[r2SCAN+rVV10] trigonal Ni₂YMgSi₂ (P3̄m1, #164) (remark: doubtful: it includes the strain energy of another functional's geometry): formation enthalpy = -0.66 eV atom⁻¹
[SevenNet-0 (machine-learned potential)] cubic cesium hexafluorostannate (Fm3̄m, #225): formation enthalpy = -2.74 eV atom⁻¹
[DFT-LDA] triclinic Mo₄S₆TeSe (P1, #1) (remark: doubtful: it includes the strain energy of another functional's geometry): formation enthalpy = -0.95 eV atom⁻¹
[r²SCAN] orthorhombic PbBiRu (Fdd2, #43): formation enthalpy = 0.20 eV atom⁻¹
[SevenNet-0 (machine-learned potential)] hexagonal Ga₃Pd₂NiMg₃ (P6̄2m, #189): formation enthalpy = -0.55 eV atom⁻¹
[r²SCAN] SiO2 (C2/m): formation enthalpy = -2.86 eV atom⁻¹ [experimental value: SiO2 (α-tridymite): formation enthalpy = -909.06 kJ/mol (298 K)]
[GGA-PBEsol] orthorhombic AlV₃N (Cmcm, #63): formation enthalpy = -0.73 eV atom⁻¹
[r2SCAN-L] tetragonal ZnMg₅ (P4/mmm, #123) (remark: doubtful: it includes the strain energy of another functional's geometry): formation enthalpy = -0.01 eV atom⁻¹
[r²SCAN] tetragonal Ru₄VZr₅ (P4/mmm, #123) (remark: not the ground state; doubtful): formation enthalpy = -0.54 eV atom⁻¹
[HSE] Mg2PtAl (P63/mmc) (remark: doubtful: it includes the strain energy of another functional's geometry): formation enthalpy = -0.80 eV atom⁻¹
[r2SCAN+SOC] tetragonal SnPd₂BaSb (P4/nmm, #129) (remark: doubtful: it includes the strain energy of another functional's geometry): formation enthalpy = -0.83 eV atom⁻¹
[MACE-MPA-0+D3(BJ) (machine-learned potential)] Mg2Zn3S5 (C2): formation enthalpy = -1.12 eV atom⁻¹
[WC] TaMo2 (P4/mmm) (remark: doubtful: it includes the strain energy of another functional's geometry): formation enthalpy = -0.15 eV atom⁻¹
[r²SCAN] trigonal NbZrCAs (P3̄m1, #164): formation enthalpy = -1.01 eV atom⁻¹
[rev-vdW-DF2] A15 PdV₃: formation enthalpy = -0.14 eV atom⁻¹
[HSE06+D3(BJ)] monoclinic Ga₃InTeSe₂S (Pm, #6) (remark: doubtful: it includes the strain energy of another functional's geometry): formation enthalpy = -0.57 eV atom⁻¹
[AM05] orthorhombic Zr₅CN₄ (Immm, #71) (remark: doubtful: it includes the strain energy of another functional's geometry): formation enthalpy = -1.86 eV atom⁻¹
[GGA-PBEsol] monoclinic SnCdAg₂S₃Se (Cm, #8): formation enthalpy = -0.34 eV atom⁻¹
[r²SCAN] tetragonal Cu₄YP₂ (P4₂/mnm, #136): formation enthalpy = -0.61 eV atom⁻¹
[PET-MAD-S 1.6 (machine-learned potential)] Au3Cu (R-3m): formation enthalpy = 0.00 eV atom⁻¹ [experimental value: Au3Cu (phase not stated): formation enthalpy = -16.1 kJ/mol (298 K)]
[r²SCAN] monoclinic NbTa₃Li₂Na₂Te₈ (Cm, #8): formation enthalpy = -0.67 eV atom⁻¹
[SevenNet-0 (machine-learned potential)] wurtzite-stannite SnHgAg₂S₄: formation enthalpy = -0.24 eV atom⁻¹
[HSE] rhombohedral RhIr₃Y₂ (R3̄m, #166): formation enthalpy = -0.89 eV atom⁻¹
[r²SCAN] Cr2AlC (R3m): formation enthalpy = -0.08 eV atom⁻¹
[MS1] BaSr2PbO5 (P-42m): formation enthalpy = -2.14 eV atom⁻¹
[r²SCAN] monoclinic In₈N₂As₄BiSb (Cm, #8): formation enthalpy = -0.03 eV atom⁻¹
[HSE] orthorhombic Cu₅CoTi₆ (Cmm2, #35) (remark: doubtful: it includes the strain energy of another functional's geometry): formation enthalpy = -0.06 eV atom⁻¹
[MACE-MPA-0+D3(BJ) (machine-learned potential)] rhombohedral Zn₃Mg₃Se₅O (R32, #155): formation enthalpy = -0.96 eV atom⁻¹
[MACE-MPA-0 (machine-learned potential)] triclinic Ni₂Pt₃Fe (P1̄, #2): formation enthalpy = -0.12 eV atom⁻¹
[r²SCAN] tetragonal IrLaGe₂Si (I4mm, #107): formation enthalpy = -0.80 eV atom⁻¹
[rVV10] monoclinic CrLiBr₄ (P2/m, #10): formation enthalpy = -1.30 eV atom⁻¹
[r2SCAN+SOC] ZrTiPdIn (P4mm): formation enthalpy = -0.43 eV atom⁻¹